First-principles data

bare AlN(10-10) slab, etch step *AlCl + HCl(g) → *AlCl-Cl + H (on 1 N) (HCl splitting its H-Cl bond; once the site has reacted with 1 HCl), 0.93 nm² supercell by r2SCAN+rVV10 (remark: the saddle covers only a later part of the step) → Al-Cl distance at the transition state (a bond that the reaction forms) 2.53 Å, scissile Cl–H bond length in the transition structure 2.95 angstrom
α-Al2O3(0001) (hydroxylated, 15.3 μ-OH nm⁻²), etch step *Al + *OH + HCl(g) + H2O(g) → *Al-Cl + H2O(g) + H2O(g) (HCl turning OH into H2O, with H2O as the proton's relay), surface unit cell of 1.37 nm² by r2SCAN+rVV10 (remark: the saddle covers only a later part of the step; the saddle may be that of another motion) → aluminum-chlorine distance in the transition-state geometry, for the bond that forms 4.31 angstrom, O-H distance at the transition state (a bond that the reaction forms, shorter of two) 0.96 Å, O-H distance at the transition state (a bond that the reaction forms, longer of two) 0.96 Å, Cl-H separation at the saddle point (bond broken in the reaction) 6.38 angstrom, O-H separation at the saddle point (bond broken in the reaction) 2.80 angstrom, O-Al distance at the transition state, a bond that the reaction breaks, shorter of two 3.36 angstrom
bare Ir(111), reaction Cl* + AlMe2* → AlMe2Cl (ligand's removal by a reducing agent's fragment; following AlMe2Cl → AlMe2* + Cl*; the grafted Al is bonded to three Ir of the surface), 1.02 nm² cell by r2SCAN+rVV10 → TS distance between the Al and Cl atoms that become bonded 3.02 angstrom, TS bond length r(Al–Ir), shortest of 3 bonds broken in the reaction 2.44 angstrom, length of the longest of 3 scissile Al–Ir bonds in the TS geometry 2.65 angstrom, TS bond length r(Cl–Ir), shortest of 3 bonds broken in the reaction 2.37 angstrom, length of the longest of 3 scissile Cl–Ir bonds in the TS geometry 3.92 angstrom, TS bond length of the C–Ir bond that is cleaved 2.18 angstrom
unpassivated Mo(110) surface, reaction Cl* + AlMe2* → AlMe2Cl (ligand's removal by a reducing agent's fragment; following AlMe2Cl → AlMe2* + Cl*; the grafted Al is bonded to three Mo of the surface), surface cell area 1.12 nm² by r2SCAN+rVV10 → TS distance between the Al and Cl atoms that become bonded 2.39 angstrom, TS bond length r(Al–Mo), shortest of 3 bonds broken in the reaction 2.72 angstrom, length of the longest of 3 scissile Al–Mo bonds in the TS geometry 4.11 angstrom, TS bond length r(Cl–Mo), shortest of 3 bonds broken in the reaction 2.52 angstrom, length of the longest of 3 scissile Cl–Mo bonds in the TS geometry 3.45 angstrom, TS bond length of the C–Mo bond that is cleaved 2.44 angstrom